Computed values

formula  case  theory  remark  result
monoclinic gallia  nearest-neighbor In_Ga–Ca_Ga pair, charge +1, spin 1, on the Ga site with 6 O at a mean 2.00 Å and the Ga site with 6 O at a mean 2.00 Å, about C1 symmetry, nucleus: Ga with 6 O at 1.93 to 2.07 Å, 5.26 Å from the atom with the most spin  r2SCAN on HSE06 geometries  -  ⁶⁹Ga nuclear quadrupole coupling eQV_zz/h 13.7 MHz; ∫(ρ↑ − ρ↓) dV over the atom's Voronoi cell -0.006 electrons
the reaction Pt(CH3)3(Cp)* → Pt(cyclo[CCHCHCHCH])(CH3)3* + H* on Pt(111)  -  RPBE//rev-vdW-DF2  the barrier may be too low, as DFT didn't follow the whole path  Ea,app (from the gas-phase reactant) 0.82 eV
initially bare Rh(111), after adsorbing 24.1 O per nm²  reaction O(g) → O(surface), 0.75 nm² cell  rev-vdW-DF2//r2SCAN+rVV10  r2SCAN+rVV10 missed its lab check; a rebuilt layer, which a real surface needn't reach; r2SCAN+rVV10's magnetism here may be an artefact  mean reaction energy between zero coverage and this coverage -4.38 eV
TS for inward diffusion of O at Al-terminated NiAl(100)  10.6 atoms of O per nm² adsorbed (7 per cell), weakest-bound atom between its most favourable site at most 2.15 Å below the surface and its most favourable site 2.15–4.3 Å below, the others remaining on the surface  rev-vdW-DF2  the layer reconstructs the surface, and other reconstructions may be lower; a whole plane shifted sideways, so it may depend on the slab's size; the saddle leads to a state with a displaced host atom  O height above the topmost atoms of the clean surface -2.43 Å; d_min(O–Al) 1.89 Å; d_min(O–Ni) 2.08 Å; distance between O and its nearest O neighbour in the adsorbed layer 4.27 Å; net Bader charge of O -1.65 e